First-principles data

Compound  Symmetry  Theory  Formation enthalpy [eV atom⁻¹]
Na₅Mo₇Si₄N₁₈  P3m1  DFT-r2SCAN  -0.7
Sr₄Ca₃Cd₄Sb₄Te₅  R-3m  r2SCAN+rVV10  -1.3
BAs₃N  P1  DFT-r2SCAN  -0.5
CoAl₃O₆  Ia-3  DFT-r2SCAN  -2.8
YBiMg₆O₉  P2₁/m  r2SCAN+U  -2.8
LaBi₆SbS₁₂  P2₁/m  r2SCAN+rVV10  -0.7
ZnTiNb2O8  P-4m2  DFT-r2SCAN  -2.8
Hf₂GeSi₃  Amm2  DFT-r2SCAN  -0.5
Pt₂Br₃F₅  P-1  rev-vdW-DF2  -1.0
La₂Hf₃  Cmcm  DFT-r2SCAN  0.1
ScH₂I  Pcca  DFT-r2SCAN  -0.8
BaIn₂Te₂  Pmm2  r2SCAN+rVV10  -0.9